Computed values

Crystal & Symmetry & Case & Functional & Remark & Result \\
\hline
amorphous InGaZnO4 of low density (5.53 g/cm³) & - & O atom (bonded to 2 In and 1 Ga; 3.83 Å from the defect) at interstitial H (charge +1; as a hydroxyl; nearest metals Ga at 2.3 Å, Zn at 2.6 Å, Zn at 2.7 Å, Ga at 2.9 Å and In at 3.1 Å) & r2SCAN & not checked against measurements; a learned potential made the glass; without the cell's charged background, about 0.2 eV higher per unit of positive charge; with the core hole its sign may differ & initial-state O 1s binding-energy shift (relative to its element's mean in the defect-free film) -0.35 eV; initial-state O 1s binding-energy shift (relative to the same atom without the defect) 0.06 eV \\
wurtzite-type GaN with magnesium substituted on 12.5% and hafnium on 12.5% of the cation sites & - & stress-free, one quasi-random Ga36Mg6Hf6N48 cell & r2SCAN & not checked against measurements & electromechanical coupling kt² 6.3 % \\
Ta-doped β-Ga2O3 (C2/m, 2.5% of Ga sites substituted, 9.5×10²⁰ cm⁻³) & - & periodic array of neutral dopants, site beside 6 O, at the undoped r2SCAN lattice, no spin-orbit coupling & TASK on r²SCAN geometries & not checked against measurements & mean energy of the minority-spin Ta d level in the conduction band (above the valence band edge) 6.08 eV; bottom of the minority-spin Ta d level in the conduction band (above the valence band edge) 5.69 eV; top of the minority-spin Ta d level in the conduction band (above the valence band edge) 6.41 eV; filling of the minority-spin Ta d level in the conduction band 0.0 %; share on Ta of the minority-spin Ta d level in the conduction band 64 % \\
gas-phase reaction MoCl4 → MoCl3 + Cl & - & - & optB88-vdW//PBE0-D3(BJ) & - & reaction enthalpy at 298 K 359.4 kJ/mol \\
the gas-phase dissociation C2F3I⁻ → CFICF⁻ + F & - & parent molecule: trifluoroiodoethylene & ωB97M-V//ωB97X-D3(BJ) & not checked against measurements & dissociation energy at 0 K 3.72 eV \\
F-doped silicon oxide (SiOF) with 7 at.% F (amorphous Si36F8O68 model) & - & reaction Si-F + H2O → Si-OH + HF of one molecule with one Si-F bond, at one 1.58 Å bond picked as typical, with the attacked Si bonded to F at 1.58, O at 1.60, O at 1.60 and O at 1.63 Å, and the leaving F to 1 Si, at the transition state & r²SCAN+rVV10 & the glass is a bond-switching model & imaginary wavenumber with the rest of the glass held still 646 cm-1; distance from the attacked Si to the leaving F 1.97 Å; distance from the attacked Si to the molecule's O 1.75 Å; distance from the molecule's O to the transferred H 1.15 Å; distance from the leaving F to the transferred H 1.23 Å \\
amorphous In-Zn oxide (In:Zn = 1:5) & - & In atom (bonded to 6 O; 3.80 Å from the defect) at an O vacancy (charge 0; the missing O was bonded to 4 Zn; nearest metals Zn at 1.5 Å, Zn at 1.8 Å, Zn at 2.0 Å, Zn at 2.4 Å and Zn at 3.2 Å) & LAK on r²SCAN geometries & such values missed their lab check, which had only other elements; a learned potential made the glass & quadrupole coupling C_Q of ¹¹⁵In -181 MHz \\
regular Si-O bond near the interface of SiO2 on Si0.75Ge0.25(001) strained to Si & - & 0.6 Å into the Si0.75Ge0.25 from interface 1, total charge 0, reaction: Si-O + H2 → Si-H + H-O & r²SCAN+rVV10 & one path at one site in one model; not checked against measurements & energy of the transition state relative to the neutral site alone and H2 in the gas 2.47 eV; energy of the final state relative to the neutral site alone and H2 in the gas 1.87 eV \\
polar orthorhombic HfO2 (space group 29) with cation-site Pb at 9.38% and compensating O vacancies on 4.69% of the O sublattice & - & stress-free, one quasi-random Hf29Pb3O61 cell, single domain, axis 1 the long one and 3 along the polarization as counted from fluorite & r²SCAN+rVV10 & not checked against measurements & elastic constant C11 313 GPa; elastic constant C22 307 GPa; elastic constant C33 327 GPa; elastic constant C23 97 GPa; elastic constant C13 83 GPa; elastic constant C12 103 GPa \\
gaseous OsO2⁺ & - & cation of: osmium dioxide & ωB97M-V//ωB97X-D3(BJ) & spin-contaminated & ground-state spin multiplicity 2 \\
hydroxyl-covered monoclinic HfO2(-111) with OH densities of 2.3 nm⁻² (terminal) and 2.3 nm⁻² (bridging) & - & surface Hf atom (bonded to 7 O; 1.8 Å below the adsorbate-free surface's top heavy atom) beside reacted HCOOH (split into CHO2 (on Hf) and H (on O)), coverage 0.76 per nm² & r²SCAN on r²SCAN+rVV10 geometries & other products may be lower & Bader charge of Hf (ground state) 2.67 e; Bader charge of Hf (with the core hole, counting its charge) 2.81 e \\
β-Si3N4(0001) surface bearing 6.0 OH and 6.0 NH per square nanometer & - & ordered monolayer of the silanetriol C12H28O3Si (O-H* + R-Si(OH)3 → O-Si(OH)2R* + H2O, R = dodecyl), 4 molecules per nm², 2 per cell & rev-vdW-DF2 & this kind of calculation missed its lab check; the silanes aren't cross-linked & monolayer thickness (from the uncoated surface's top atom to the molecules', not counting H) 17.0 Å \\
Ru(0001) with one hcp-bound O atom per four top-layer Ru atoms (2×2 periodicity) & - & surface Ru atom (bonded to 9 Ru, and to N of the adsorbate; 1.2 Å below the adsorbate-free surface's top heavy atom) beside adsorbed atomic N, coverage 0.99 per nm² & r²SCAN+rVV10 & - & shortest bond length Ru-Ru 2.60 Å; longest bond length Ru-Ru 2.78 Å; bond length Ru-N (to the adsorbate) 1.87 Å \\
silicon carbide & No. 186 & double-layer Shockley stacking fault (5,1) on the (0001) basal plane, 6H polytype, Zhdanov numbers counted towards the Si face & r2SCAN & not checked against measurements & fault energy 20.2 mJ/m² \\
gas-phase ion-pair formation e⁻ + WO2(OMe)2 → WO(OMe)2⁺ + O⁻ + e⁻ & - & - & r²SCAN-D4//ωB97X-D3(BJ) & not checked against measurements & thermochemical threshold energy at 0 K 12.80 eV \\
L12 Al3Lu(111) with 8.3 O atoms per nm², deposited at random and annealed & - & mean of 2 samples, 120 Å² surface cell & r2SCAN & - & mean Al-O bond length between added atoms and the substrate 1.79 Å; mean Lu-O bond length between added atoms and the substrate 2.17 Å \\
wurtzite ZnO with 2.08% of the anions replaced by S & - & stress-free, Zn48O47S cell & r2SCAN & not checked against measurements & static permittivity perpendicular to c (at fixed strain) 8.88; static permittivity along c (at fixed strain) 9.74 \\
rutile magnesium fluoride & No. 136 & point defect Cl_i & DD-RSH-CAM & the guest may have taken a host atom's site & distance from the Cl atom to its nearest neighbour, F (charge +3) 1.55 Å; distance from the Cl atom to its nearest neighbour, F (charge +2) 1.71 Å \\
Zn0.67Mg0.33O (wurtzite), Sn content 2.08% of cation sites, compensating cation vacancies 2.08% of cation sites & - & stress-free, one quasi-random Zn30Mg16SnO48 cell, single domain & r2SCAN & the same calculation in r2SCAN+rVV10 missed its lab check; uncertain, as one strain is very soft; linear only in small strains & piezoelectric constant d31 -11.0 pm/V; piezoelectric constant d15 -9.5 pm/V \\
isolated system of one neutral argon atom and one neutral thallium atom & - & lowest electronic state found, classical scattering by the repulsive part of the potential, by centre-of-mass energy & scalar-relativistic Hartree-Fock & not checked against measurements & momentum-transfer cross section (at 100 eV) 4.85 Å²; momentum-transfer cross section (at 300 eV) 2.89 Å²; momentum-transfer cross section (at 1000 eV) 1.55 Å²; momentum-transfer cross section (at 3000 eV) 0.794 Å² \\
beryllium & No. 194 & intrinsic I1 fault on the (0001) plane & r2SCAN & rough & expansion normal to the fault 0.02 Å \\
the reaction CH3CH2CH2CH* → CH3CH2CH2C* + H* on Al/Ni-terminated NiAl(110) & - & - & optB88-vdW//rev-vdW-DF2 & the same calculation in rev-vdW-DF2 missed its lab check & activation barrier from the adsorbed reactant 0.41 eV \\
AlN(0001) with 0.75 ML NH2 + 0.25 ML NH3 on the surface Al atoms & - & reaction N-H* + HfCp(NMe2)3 → N-Hf(C5H5)(NMe2)2* + HNMe2 (HfCp(NMe2)3 = (cyclopentadienyl)tris(dimethylamido)hafnium), 1.00 nm² cell, gas at 10 Pa & transition-state theory on HSE06-D3(BJ)//r²SCAN+rVV10 & r2SCAN+rVV10 missed its lab check on sticking probabilities; an upper limit; the final products' energy is unknown; the polar slab has an unscreened field; the product isn't quite the equation's & log10 of the net rate per site in s⁻¹, ignoring competing reactions (150 °C) -21.1; log10 of the net rate per site in s⁻¹, ignoring competing reactions (250 °C) -17.9; log10 of the net rate per site in s⁻¹, ignoring competing reactions (350 °C) -15.7; log10 of the net rate per site in s⁻¹, ignoring competing reactions (450 °C) -14.1 \\
CH3CHO adsorbed on Ir(111) & - & - & r²SCAN+rVV10//rev-vdW-DF2 & the same calculation in rev-vdW-DF2 missed its lab check on binding energies & harmonic free energy of adsorption at 10 Pa (200 °C) 0.21 eV; harmonic free energy of adsorption at 10 Pa (300 °C) 0.49 eV; harmonic free energy of adsorption at 10 Pa (400 °C) 0.76 eV \\